First-principles data

Q: What does revTPSS give for Zn3Mo in Pm-3m?
A: The volume per atom is 14 Å³/atom.

Task: estimate the r²SCAN result for YZrSn in I4/mmm.
Answer: volume per atom 26 Å³/atom

Task: estimate the r2SCANh result for SnBa3N in P6_3/mmc.
Answer: volume per atom 35 Å³/atom

Q: What does r2SCAN+U give for CoZn2TeO6 in C2/c?
A: The volume per atom is 11 Å³/atom.

Q: What does r2SCAN+rVV10 give for PbCu2TeSe2 in Cmc21?
A: The volume per atom is 26 Å³/atom.

Task: estimate the HSEsol result for Cs3NdP2O8 in P2_1/m.
Answer: volume per atom 17 Å³/atom

Q: What does r2SCAN+U give for NaMn3C4O12 in R32?
A: The volume per atom is 11 Å³/atom.

Q: What does r²SCAN give for C15b Laves phase Ni4MgCa?
A: The volume per atom is 14 Å³/atom.